Calculated properties

r²SCAN+rVV10 run on wurtzite Al₀.₇₅Y₀.₂₅N(0001) film sandwiched between two Mo(110) electrodes under short-circuit boundary conditions, 8 cation planes thick, ordered alloy with zigzag chains of the rarer cation, bcc Mo strained to fit the film, single domain, at the interface that the polarization points away from (remark: not checked against measurements; the electrode is strained by up to 5.1%; an interface reacted) finished: areal density of contacts from the film's N to the electrode's Mo = 20.1 per nm², shortest length of contacts from the film's N to the electrode's Mo = 2.05 Å, mean length of contacts from the film's N to the electrode's Mo = 2.34 Å, areal density of contacts from the film's Al to the electrode's Mo = 18.8 per nm², shortest length of contacts from the film's Al to the electrode's Mo = 2.74 Å, mean length of contacts from the film's Al to the electrode's Mo = 3.00 Å
r²SCAN+rVV10 run on wurtzite Ga₀.₆₇Sc₀.₃₃N(0001) film sandwiched between two Mo(110) electrodes under short-circuit boundary conditions, 8 cation planes thick, ordered alloy with zigzag chains of the rarer cation, bcc Mo strained to fit the film, single domain, at the interface that the polarization points toward (remark: not checked against measurements; the electrode is strained by up to 5.2%; an interface reacted; the film reconstructed here) finished: areal density of contacts from the film's N to the electrode's Mo = 7.0 per nm², shortest length of contacts from the film's N to the electrode's Mo = 1.98 Å, mean length of contacts from the film's N to the electrode's Mo = 2.04 Å, areal density of contacts from the film's Ga to the electrode's Mo = 17.6 per nm², shortest length of contacts from the film's Ga to the electrode's Mo = 2.62 Å, mean length of contacts from the film's Ga to the electrode's Mo = 2.97 Å